Calculated properties

| Crystal | Space group | System | Method | Remark | Result |
|---|---|---|---|---|---|
| amorphous InGaZn$_{4}$O$_{7}$ capped with amorphous Al$_{2}$O$_{3}$ | - | O atom (bonded to 3 Al at 1.74 to 1.96 Å; 2.8 Å from the defect's centre; 2.2 Å into the amorphous Al2O3 from the interface) at an O vacancy with added S (charge 0; 0.1 Å into the amorphous Al2O3 from the interface) in a stack | HSE06 ΔSCF | atoms' shifts narrowly missed their lab check; one small model of the interface; includes a wider rearrangement of the stack | O 1s BE shift (reference: mean peak position inside the amorphous Al$_{2}$O$_{3}$, defect absent) -0.77 eV |
| 4H-SiC(0001), with one OH on each top Si atom | - | band of the O-H stretch of hydrogen-bonded OH bonded to Si (11 modes per cell) at the reacting site before the step O-H* + HfCl4 → O-HfCl3* + HCl, 1.0 nm² cell | rev-vdW-DF2 | not checked against measurements; an idealized termination | IR intensity per cell with the field normal to the surface 110 km/mol |
| sequential thermal exposure of Ni/Si-terminated NiSi(010) (axes b < a < c) to Ni(CO)$_{4}$ and then Si$_{2}$H$_{6}$ for NiSi ALD | - | doses: 10 Pa for 2 s then 100 Pa for 10 s, with 5 s purges | a mean-field microkinetic model on RPBE//rev-vdW-DF2 (worse than guessing on published processes) | this model missed its lab check; growth from the precursor alone may be false; the model has no sink for the precursor's carbon, so any that stays limits growth; saturation is unsure, as dense layers rebuild the surface; no growth of NiSi; that may be false, as this functional puts deposition too far uphill | net GPC (Ni, 100 °C) 0.096 atoms/nm²; net GPC (Si, 100 °C) 0.19 atoms/nm²; net GPC (Ni, 200 °C) 0.12 atoms/nm²; net GPC (Si, 200 °C) 0.24 atoms/nm² |
| bare Si(111), with adatoms and rest atoms (2×2) | - | surface Si atom (bonded to 4 Si, and to Cl of the adsorbate; 0.1 Å above the adsorbate-free surface's top heavy atom) beside intact adsorbed HfCl4, coverage 0.65 per nm² | r2SCAN+rVV10 | the real surface's full reconstruction is left out; partly dissociated, with a bond stretched by over 18%; at best metastable, as a reacted form is lower | min. Si-Si bond distance 2.43 angstrom; longest Si–Si bond 2.56 angstrom; distance from surface Si to the bonded Cl atom of the adsorbate 2.25 angstrom |
| α-quartz SiO2 | P3221 | Tc on Si's site, charge 0, spin 1/2, about C2 symmetry, nucleus: Si with 4 O at 1.60 to 1.62 Å, 3.16 Å from the atom with the most spin, mean of 2 alike | r2SCAN on HSE06 geometries | the ground state is unsure | local spin population from Voronoi analysis 0.004 electrons |
| Al$_{2}$O$_{3}$/In$_{0.5}$Ga$_{0.5}$As(001) stack (As-terminated substrate) | - | As atom (bonded to 1 H at 1.50 Å, 1 Al at 2.45 Å, 1 Ga at 2.52 Å and 1 In at 2.65 Å; bonded to the added H; 1.4 Å into the In0.5Ga0.5As from the interface) at a regular As-As bond with added 2 H (charge 0; 1.2 Å into the In0.5Ga0.5As from the interface) in a stack | HSE06 ΔSCF | atoms' shifts narrowly missed their lab check; one small model of the interface; the alloy is an ordered stand-in; atoms move off their sites | E$_{B}$(As 3d, with defect) − E$_{B}$(As 3d, same atom without defect) 0.29 eV |
| hexagonal GaN | - | $\mathrm{Cd_{Ga}}$–$\mathrm{Ca_{Ga}}$ complex, charge -1, spin 1/2, about Cs symmetry, nucleus: Ga with 4 N at 1.90 to 1.96 Å, 3.55 Å from the atom with the most spin, mean of 2 alike | r2SCAN on HSE06 geometries | - | C$_{Q}$(⁶⁹Ga) -11.7 MHz; local spin population from Voronoi analysis -0.002 electrons |
| amorphous Ga-Zn mixed oxide with a molar Ga-to-Zn ratio of 5:1 | - | Ga atom (neighbours O at 1.92, 1.96, 1.99 and 2.06 Å; H at 1.60 Å; nearest metal Ga at 2.87 Å; 1.6 Å from the defect) at interstitial H (charge -1; as H on metal; nearest metals Ga at 1.6 Å, Zn at 2.0 Å, Ga at 3.1 Å, Zn at 3.1 Å and Zn at 3.2 Å) | HSE06 on r2SCAN geometries | such values missed their lab check; a learned potential made the glass; usually not the lowest form at this charge; includes a lasting rearrangement of the glass | ⁷¹Ga quadrupole coupling constant (C_Q) 31.5 MHz; asymmetry η$_{Q}$ of the quadrupole coupling tensor 0.84 |
| bare (111)-oriented palladium surface | - | ordered monolayer of the amine C18H39N (R-NH2 → RNH2*, R = octadecyl) | r2SCAN+rVV10 on rev-vdW-DF2 geometries | this kind of calculation missed its lab check; r2SCAN+rVV10's magnetism here may be an artefact | surface coverage that minimizes the energy per molecule (out of 3.81, 4.36 and 5.09) 3.81 molecules/nm² |
| Ta | Im$\bar{3}$m, no. 229 | In solute substituting for Ta at the screw dislocation with Burgers vector 1/2⟨111⟩, dislocation with b = 1/2⟨111⟩ lying along ⟨111⟩, defect–image distance 8.5 Å along the line | PBEsol | the same calculation in r2SCAN missed its lab check | defect–dislocation interaction energy, with attraction counted as positive 0.04 eV |
| hydroxylated hexagonal La2O3(0001), with 10.0 OH per nm² | - | Cl atom (bonded to Hf) of intact adsorbed HfCl4, coverage 0.83 per nm² | r2SCAN on r2SCAN+rVV10 geometries | one of several forms of this termination; the surface is metastable, as it has a lower form; a bond of the surface opens; a little less sure, as it converged slowly | Bader charge of Cl with the core hole (hole charge included) 0.06 e; number of electrons gained by the adsorbate on core-hole formation from Bader analysis, which overestimates the charge transfer 0.20 |
| the reaction Rh(acac)(cod)* → Rh(cod)* + acac* on Rh(111) precovered with 23.5 B per nm² | - | 1.57 nm² cell, acac: acetylacetonate, cod: 1,5-cyclooctadiene | harmonic transition-state theory on RPBE//rev-vdW-DF2 | the layer has a lower arrangement that the search missed; the barrier may be far too high, as the path may not begin at the reactant's lowest pose; the saddle has no imaginary mode on a rigid slab; the surface itself rearranges; the search may have missed a lower arrangement of the layer; DFT didn't follow the whole path; the saddle is mainly another motion than the bond's breaking; may be too fast, as any rise to the separated fragments isn't counted | log10 of the reactive sticking probability at 300 °C -9.2 |